First-principles data

When a (110)-oriented surface of Pt2CdSb in Fm-3m is calculated with r2SCAN+rVV10, the γ_surf is 0.88 J m-2.
We ran r²SCAN on a (100)-oriented surface of NiCu8 in I4/mmm (ISPIN = 1) and found that its γ_surf is 1.88 J m-2.
When a (201)-oriented surface of ThPt2Zn4 in P4_2/mnm is calculated with r²SCAN, the γ_surf is 1.35 J m-2.
We ran r²SCAN on a (100)-oriented surface of BaSr(O2)2 in C2/m and found that its γ_surf is 0.33 J m-2.
We ran r²SCAN on a (20-21)-oriented surface of MnRuAs in P-62m and found that its γ_surf is 1.45 J m-2.
When a (010)-oriented surface of Zn3Se2S in Cc is calculated with r2SCAN+rVV10, the γ_surf is 0.59 J m-2.
When a (11-20)-oriented surface of Sc6CdTe2 in P-62m is calculated with r2SCAN+rVV10, the γ_surf is 1.23 J m-2.
When a (10-10)-oriented surface of Sc5Pb3 in P6_3/mcm is calculated with PBEsol, the γ_surf is 1.26 J m-2.
When a (31-1)-oriented surface of Pd16B3 in C2/c is calculated with r²SCAN, the γ_surf is 1.73 J m-2.
We ran r²SCAN on a (01-12)-oriented surface of barium nickel tantalate in P-3m1 and found that its γ_surf is 1.02 J m-2.
We ran r²SCAN on a (11-1)-oriented surface of Zn2Sn2As3P in C2 and found that its γ_surf is 0.70 J m-2.
We ran r2SCAN+rVV10 on the (110) surface of RbLaS4 in P4/nbm and found that its γ_surf is 0.45 J m-2.
When a (10-1)-oriented surface of Ag2CdSnSeS3 in Pc is calculated with r²SCAN, the γ_surf is 0.35 J m-2.
We ran PBEsol on a (10-12)-oriented surface of Y3In in P6_3/mmc and found that its γ_surf is 1.16 J m-2.
We ran r²SCAN on a (121)-oriented surface of AuP in Imma and found that its γ_surf is 0.74 J m-2.
We ran r²SCAN on a (20-23)-oriented surface of Ti2Cr3Si in P6_3/mmc (ISPIN = 1) and found that its γ_surf is 2.90 J m-2.
We ran r²SCAN on the (111) surface of NaErF4 in I41/amd and found that its γ_surf is 0.59 J m-2.
We ran r²SCAN on a (211)-oriented surface of sulvanite-type copper vanadium selenide (remark: may be polar) and found that its γ_surf is 0.65 J m-2.
We ran r²SCAN on a (150)-oriented surface of ZrPdAs in Pmmn and found that its γ_surf is 1.42 J m-2.
We ran r²SCAN on the (100) surface of SrAl4O7 in C2/c and found that its γ_surf is 1.24 J m-2.
We ran r²SCAN on a (111)-oriented surface of Ta2NbRu in Fm-3m and found that its γ_surf is 3.11 J m-2.
We ran r²SCAN on a (100)-oriented surface of LaZr5N4 in C2/m and found that its γ_surf is 1.15 J m-2.
When a (100)-oriented surface of CaPbTe2 in P4/mmm is calculated with r2SCAN+rVV10, the γ_surf is 0.55 J m-2.
We ran RPBE on a (102)-oriented surface of Ag4ZnGa in Pnma and found that its γ_surf is 0.63 J m-2.